LAK on r2SCAN geometries run on amorphous Ga-Zn oxide (Ga:Zn = 1:1), O atom (bonded to 1 Ga and 3 Zn; 2.64 Å from the defect) at an O vacancy holding one H (charge +1; as H on metal; the missing O was bonded to 2 Ga and 2 Zn; nearest metals Ga at 1.8 Å, Zn at 2.0 Å, Ga at 2.5 Å, Zn at 2.7 Å and Zn at 2.9 Å) (remark: such values missed their lab check; a learned potential made the glass) finished: nuclear quadrupole coupling constant C_Q of ¹⁷O = 3.01 MHz
RPBE//r2SCAN+rVV10 run on Si(100)-(2×1), with one OH and one H on each dimer, and every OH on the same side of the row, after replacing 0.8 OH per nm² by Cl, reaction OH(surface) + 1/2 Cl2(g) → Cl(surface) + 1/2 O2(g) + 1/2 H2(g), 1.18 nm² cell (remark: r2SCAN+rVV10 missed its lab check on metals) finished: ΔEr averaged over coverage from 0 to this value = 1.27 eV
PBEsol ΔSCF on r2SCAN+rVV10 geometries run on bare Rh(111), S atom (bonded to 3 Rh of the surface) of adsorbed atomic S, coverage 1.01 per nm² (remark: not checked against measurements) finished: S 2p3/2 CLS relative to S coordinated to 2 H in an isolated H2S molecule, with the pre-adsorption surface work function added = -3.14 eV
r2SCAN+rVV10 run on a-SiO2 (4.1 OH/nm²), reaction O-H* + HfCp(NMe2)3 → O-Hf(C5H5)(NMe2)2* + HNMe2 (HfCp(NMe2)3 = (cyclopentadienyl)tris(dimethylamido)hafnium) at a full inhibitor layer of butyl(dimethylamino)dimethylsilane (bound by SiMe2(nBu)(NMe2) + H* → SiC6H15* + C2H7N; 2.1 per nm²), simulation cell cross-section 1.45 nm² (remark: an unconfirmed saddle; one patch of a glass that a learned potential made; the slab has a lower form) finished: transition-state Bader charge of the reacting O atom = -1.54 e, transition-state Bader charge of the reacting H atom = 0.57 e, transition-state Bader charge of the reacting Hf atom = 2.35 e, transition-state Bader charge of the reacting N atom = -1.23 e
LC-ωPBE-D3(BJ)/SMD//B3LYP-D4 with no outer waters run on the aqueous conversion of [Ti(NH3)(H2O)5]³⁺ (octahedral, doublet) to [Ti(NH3)(H2O)6]³⁺ (pentagonal bipyramidal, doublet), balanced by liquid water (remark: not checked against measurements) finished: Gibbs energy change under standard-state conditions at 25 °C = 31.3 kJ/mol
r2SCAN+rVV10 run on a free-standing (101) film of 3 cation layers cut from anatase (I41/amd) TiO2, bare (remark: not checked against measurements) finished: effective co-ordination number of cation layer 1, counting inwards from each face and averaging the two = 5.1, effective co-ordination number of cation layer 2, counting inwards from each face and averaging the two = 5.9
LAK run on Heusler GaHfNi2, r2SCAN lattice parameters and atomic positions finished: average Fermi velocity = 3.83 ×10⁵ m/s
harmonic transition-state theory on RPBE//rev-vdW-DF2 run on reaction TiCpCl3* → TiCl3* + (Cp)* on Si-terminated C54-TiSi2(111) precovered with 8.8 Cl per nm², cell cross-section 1.36 nm^2 (remark: the surface itself rearranges; the layer rearranges into a lower form than its reference; counts from the reactant's rearranged layer; the top may be too high, as its layer is in a higher form than the reactant's; the search may have missed a lower arrangement of the layer; may include a further rebuilding of the surface; a lower path may have been missed; only an estimate, as no saddle converged; may be too fast, as any rise to the separated fragments isn't counted; the reactant is unbound in this method, so this means little) finished: decadic logarithm of the forward rate coefficient in s⁻¹ at 200 °C = -34.2, decadic logarithm of the forward rate coefficient in s⁻¹ at 300 °C = -25.8, decadic logarithm of the forward rate coefficient in s⁻¹ at 400 °C = -19.9
HSE06-D3(BJ)//r2SCAN+rVV10 run on (111)-oriented bixbyite Y2O3 with a clean surface, reaction Y* + HCOOH(g) → Y(HCOO)* + H* (on O) at a top Y atom (originally bonded to 5 O), 1.94 nm^2 surface supercell (remark: not checked against measurements; a state may be metastable) finished: reaction energy of the ligand uptake step = -2.73 eV
r²SCAN run on GaN in the B4 (wurtzite) structure, (0001) film, in-plane biaxial strain +3%, best (lowest) unconstrained path found for reversing P in 48 f.u. (remark: not checked against measurements) finished: polarization reversal barrier = 103.0 meV per formula unit
scalar-relativistic PBE0 run on neutral Li atom interacting with a neutral Sc atom in vacuum, zero of energy at infinitely separated atoms, lowest electronic state obtained (remark: not checked against measurements) finished: interatomic potential at 2.2 Å = -0.026 eV, interatomic potential at 2.4 Å = -0.239 eV
r2SCAN+rVV10//rev-vdW-DF2 run on RhSi (Pnma), (011) surface, outer planes as cut: Rh2/Si2/Si2/Rh2 at depths of 0.0/0.7/1.8/2.5 Å, axes: 5.6 × 3.1 × 6.4 Å (remark: not checked against measurements) finished: surface energy σ = 2.7 J m-2
optB88-vdW//rev-vdW-DF2 run on the reaction Ru(CH2C(CH)CH2)(C6H6)* → Ru(C6H6)* + CH2C(CH)CH2* on Ru(0001) (remark: the same calculation in rev-vdW-DF2 missed its lab check) finished: activation energy (Ea) relative to the adsorbed reactant state = 0.33 eV
r²SCAN run on Cl_i in a-In-Ga-O (In:Ga = 1:5), vs. ½Cl2, Fermi level set to the CB edge, relaxed site structure for q = -1: twofold-coordinated chloride, r(Cl–Ga) = 2.38 Å and r(Cl–In) = 2.70 Å (remark: a learned potential made the glass; not checked against measurements; one site in one model) finished: defect formation energy, q = -1 = -0.59 eV
GGA-PBEsol run on antipolar orthorhombic (Pbca) HfO2, clamped to the polar phase's (001) plane at -2% biaxial strain, in its own lowest orientation (remark: not checked against measurements) finished: ΔE relative to the polar Pca2_1 film = -46.1 meV per formula unit
r²SCAN run on a-In–Ga–Zn–O with cation ratio In:Ga:Zn = 2:1:3, Zn atom (bonded to 5 O; 3.73 Å from the defect) at an O vacancy holding one H (charge -1; as H on metal; the missing O was bonded to 1 In, 2 Ga and 1 Zn; nearest metals Ga at 1.3 Å, In at 1.7 Å, Zn at 2.7 Å, Ga at 3.1 Å and Zn at 3.3 Å) (remark: such values missed their lab check; a learned potential made the glass; metals trap two of the electrons, and in HSE06 such forms are almost never as stable as charge +1) finished: ⁶⁷Zn quadrupolar coupling constant C_Q = 14.9 MHz, η (EFG) = 0.59
rev-vdW-DF2 run on HN(CH3)2(ads) → CH3NHCH2(ads) + H(ads) on CoAl(110) with mixed Al/Co termination finished: d(C–H) at the transition state for the bond being cleaved = 1.51 Å, magnitude of the TS imaginary frequency with the slab atoms held fixed = 847 cm⁻¹, q_Bader(ads) at the TS = -0.18 e, zero-point vibrational energy correction to the forward reaction barrier = -0.16 eV
rev-vdW-DF2//r2SCAN+rVV10 run on clean Co(0001), WCl5 adsorbed, simulation cell cross-section 0.84 nm² (remark: this method missed its lab check on desorption; its electronic state is in doubt) finished: ΔE_ads for the molecularly adsorbed state (negative = stable) = -3.77 eV
r2SCAN-D4//ωB97X-D3(BJ) run on electron-impact dissociative attachment of VOBr2 gas forming VBr2 and O⁻ (remark: not checked against measurements) finished: 0 K thermochemical threshold energy = 4.74 eV
r²SCAN run on amorphous Ga-Zn oxide (Ga:Zn = 5:1), O atom (bonded to 2 Ga and 1 Zn; 2.88 Å from the defect) at an O vacancy holding one H (charge +1; as H on metal; the missing O was bonded to 3 Ga; nearest metals Ga at 2.0 Å, Ga at 2.4 Å, Ga at 2.5 Å, Ga at 3.1 Å and Zn at 3.5 Å) (remark: such values missed their lab check; a learned potential made the glass) finished: nuclear quadrupole coupling constant C_Q of ¹⁷O = 5.17 MHz, η (EFG) = 0.34
r2SCAN+rVV10 run on H2O adsorbate on an unpassivated Si0.5Ge0.5(100) substrate, p(2×2) buckled-dimer reconstruction, molecularly adsorbed at 0.82 per nm² (remark: one random arrangement of the alloy) finished: Bader net charge on the adsorbed molecule or its fragments = -0.04 e, vacuum-level change caused by the adsorbate = -0.58 eV
r2SCAN ΔSCF on HSE06 geometries run on Si3N4 on polar-face Al0.25Ga0.75N, Si atom (bonded to 4 N at 1.71 to 1.78 Å; 5.9 Å from the defect's centre; 5.0 Å into the amorphous Si3N4 from the interface at the N face (000-1) of Al0.25Ga0.75N) at interstitial H (charge +1; 1.5 Å into the amorphous Si3N4 from the interface at the metal face (0001) of Al0.25Ga0.75N) in a stack (remark: atoms' shifts narrowly missed their lab check; one small model of the interface; the frozen core made Si's shifts 12% too large in test molecules) finished: defect-induced shift in the Si 2p binding energy of the same atom = 0.23 eV
r2SCAN ΔSCF on r2SCAN+rVV10 geometries run on clean Al(111), F atom (in F5Mo; bonded to Mo) of the adsorbed product of the step MoF6 → MoF5* + F*, adsorption density 0.91 nm⁻² (remark: not checked against measurements; the product may have lower forms; a charge-transfer final state, so the main line may lie higher) finished: ΔBE(F 1s) vs. F bonded to Mo in MoF6(g) (adsorbate-free surface work function Φ added) = -5.85 eV, screening term in ΔEB(F 1s) relative to Mo-bound F in MoF6(g), with the adsorbate-free work function φ added to the Fermi-referenced EB = -2.36 eV
HSE06 run on InGaZnO4 (P2/m), As migration by the interstitial mechanism, with its cations ordered, path: the lowest for long-range travel along one line, charge +3 (remark: a rival form or path lies close; not checked against measurements) finished: minimum eigenvalue of ΔPij = Pij(saddle) − ⟨Pij(ground state)⟩, averaged over orientations, P being the elastic dipole tensor (positive for expansion) = -4.1 eV, intermediate principal value of the saddle-point elastic dipole tensor relative to the orientation-averaged ground state (positive = expansive) = 3.5 eV, maximum eigenvalue of the elastic dipole difference P_saddle − ⟨Pgs⟩, with ⟨ ⟩ the average over orientations (positive = expansive) = 9.6 eV
transition-state theory on r2SCAN+rVV10 run on bare TiN(100), tetrakis(dimethylamido)zirconium adsorbed on a full inhibitor layer of aniline (bound by aniline → C6H6N* + ½ H2; 4.5 per nm²), 1.78 nm² cell (remark: not checked against measurements; its electronic state is in doubt; with estimated vibrations) finished: base-10 logarithm of the rate constant for desorption of the intact molecule in s⁻¹ at 150 °C = 12.1
ωB97X-D3(BJ) run on gaseous ZnMe(O2CH), name: (formato)(methyl)zinc finished: vibrational zero-point energy = 1.614 eV
r2SCAN-D4//ωB97X-D3(BJ) run on gaseous NbOBr3, name: tribromooxoniobium (remark: not checked against measurements) finished: first vertical ionization energy = 10.50 eV, adiabatic ionization potential = 10.56 eV, vertical electron affinity = 1.66 eV, adiabatic electron affinity = 2.19 eV, vertical electron detachment energy of the anion = 2.49 eV
optB88-vdW//rev-vdW-DF2 run on NCH2CHN adsorbed on Al/Ni-terminated NiAl(110) (remark: the same calculation in rev-vdW-DF2 missed its lab check) finished: E_f [NH3(g)/CH4(g)/H2(g) reference] = 2.31 eV
LAK on r2SCAN geometries run on a-In–Ga–Zn–O with cation ratio In:Ga:Zn = 4:1:1, O atom (bonded to 3 In and 1 Zn; 2.58 Å from the defect) at interstitial H (charge -1; as H on metal; nearest metals In at 1.8 Å, Zn at 2.1 Å, In at 2.6 Å, Zn at 2.8 Å and In at 3.0 Å) (remark: such values missed their lab check; a learned potential made the glass; usually not the lowest form at this charge) finished: nuclear quadrupole coupling constant C_Q of ¹⁷O = 2.19 MHz
ωB97M-V//ωB97X-D3(BJ) run on gaseous AlMe3, name: trimethylaluminium (TMA) (remark: not checked against measurements; the ion is at best metastable) finished: adiabatic electron affinity = -0.19 eV, vertical electron detachment energy of the anion = 0.49 eV
r2SCAN on r2SCAN+rVV10 geometries run on amorphous Si3N4 with 4.3 NH2 and 4.3 NH per nm², C atom (in a molecule with no bond to the surface; bonded to H and 2 O) of intact adsorbed HCOOH, coverage 0.86 per nm² (remark: one small patch, and a learned potential made the glass; the surface is metastable, as it has a lower form) finished: atoms-in-molecules (AIM) charge on C in the ground state = 1.64 e
HSE06 run on zinc-blende InSb (F-43m), Mo on In's site finished: nearest-neighbour distance dNN of Mo (neighbour: Sb), charge 0 = 2.71 Å, Mo off-site displacement, q = 0 = 0.05 Å